DFT results

Calculations on a substitutional Mn impurity at the Cu site in chalcopyrite CuBS2 (1 in 8) with PBEsol yield a net spin magnetization integrated over the cell of 4 μ_B and a largest atomic spin magnetic moment of 3.313 μ_B.
Calculations on Pt5GeP (P4/mmm) with PBEsol yield a computed band gap Eg of 0.00 eV.
Calculations on V4O2HF7 (P1) with PBEsol (remark: doubtful: two programs disagree under PBEsol) yield an average electron effective mass of 4.07 m0.
With OFR2, we obtain for a neutral Se vacancy (site 7 of 10) in Nb3Se5 (P1) (48-atom cell, Nb-rich) (remark: doubtful: it includes the strain energy of another functional's geometry) a ΔEf of 1.69 eV.
Calculations on a substitutional In impurity at the Fe site in L12 Fe3Ge (1 in 24) with HSE12s yield a N(E) within ~0.4 eV of EF of 0.271 states/eV per atom, a spin polarisation in the vicinity of the Fermi level of -25.16 %, a net spin magnetization integrated over the cell of 66.23 μ_B and a largest atomic spin magnetic moment of 3.144 μ_B.
Calculations on SnPd7P2Te2 (I4/mmm) with r2SCAN yield a ΔEf of -0.46 eV per atom.
With v2-sregTM, we obtain for the (0001) surface plane of AlFe2 (P-3m1) (12.7 Å film) a vacuum work function of 3.98 eV.
Calculations on SnAg4Se5 (I4/m) with HISS yield a N(E) within ~0.2 eV of EF of 0.266 states/eV per atom.
Calculations on the (110) surface plane of CaSrSi (F-43m) (5.2 Å film) with evGW0@r²SCAN yield a computed band gap Eg of 1.37 eV.
Calculations on VMg2I6 (P-31m) with r2SCAN yield a largest atomic spin magnetic moment of 2.653 μ_B.
Calculations on Al8C3N4 (R-3m) with r²SCAN+rVV10 yield a N(E) within ~0.4 eV of EF of 0.080 states/eV per atom.
Calculations on the (0001) surface plane of AuPt2Sr4 (R-3m) (8.5 Å film) with r2SCAN yield a surface energy σ of 0.45 J/m2.
With r2SCAN, we obtain for ScIn2AlN4 (R3m) an average electron effective mass of 0.44 m0.
With PET-OMat-S (machine-learned potential), we obtain for AlPtTh (P-62m) a ΔEf of -1.08 eV per atom.
With MACE-MPA-0 (machine-learned potential), we obtain for a neutral P vacancy in HfCoP (Pnma) (24-atom cell, from the pure elements) a ΔEf of 4.07 eV.
Calculations on the (100) surface plane of CrB-type tantalum monoboride (4.9 Å film) with r2SCAN yield a ⟨dNN⟩ of 2.073 Å, a separation of the film's two opposite outermost atomic planes of 3.130 Å and a smallest interatomic separation of 1.791 Å.
With vdW-DF3-opt2, we obtain for a substitutional Te impurity at the W site in 2H-tungsten(IV) selenide (1 in 8) a computed energy of the lowest unoccupied state relative to the highest occupied state of 0.030 eV.
Calculations on AlHg2AgS4 (I-42m) with OFR2 yield a computed largest eigenvalue gap in the neighborhood of the Fermi level of 0.563 eV and a computed energy of the lowest unoccupied state relative to the highest occupied state of 0.563 eV.
With HSE06, we obtain for a neutral Zr interstitial in ZrPt2Si2 (P4/nmm) (40-atom cell) a N(E) within ~0.4 eV of EF of 0.311 states/eV per atom.
With rev-vdW-DF2, we obtain for a substitutional Pt impurity at the Ti site in 1T-titanium disulphide (1 in 9) (remark: doubtful: it includes the strain energy of another functional's geometry) a substitution energy E_sub of 3.51 eV.
With PET-MAD-S 1.6 (machine-learned potential), we obtain for a substitutional N impurity at the C site in Y2CS (P63/mmc) (1 in 8) a substitution energy E_sub of -2.80 eV.
With r2SCAN, we obtain for KCsSeF6 (P312) a unit-cell parameter a of 6.324 Å.
With r²SCAN+D3(BJ), we obtain for Hf2TiNbN4 (R3m) a N(E) within ~0.2 eV of EF of 0.344 states/eV per atom.
Calculations on PtPdCa2O6 (P312) with PBEsol (remark: doubtful) yield a harmonic mean of the directional hole effective masses of 2.705 m0.